First-principles data

Al vacancy near the heterointerface of Al₀.₂₅Ga₀.₇₅N grown pseudomorphically on GaN(0001), 6.1 Å into the Al0.25Ga0.75N from interface 2, the N face, (000-1), of GaN against Al0.25Ga0.75N, at a site bonded to 4 N / r2SCAN (remark: one site in one model; one charge is only metastable; the defect moves or rebonds away from this site; a broken-symmetry spin state; the same calculation in HSE06 missed its lab check) / thermodynamic charge-state transition energy (+2/+1) from the valence band top of GaN: -0.01 eV
Cr_Mo + H adatom pair in a suspended 2H-MoTe₂ monolayer / HSE06 (remark: a charge is only barely stable) / q at E_F = E_VBM + E_g/2: 0.00 e / most positive stable charge state: 1 e / most negative stable charge state: -2 e